DFT results

LiReCl6 (C2/m) / rVV10 / formation energy: -1.1 eV/atom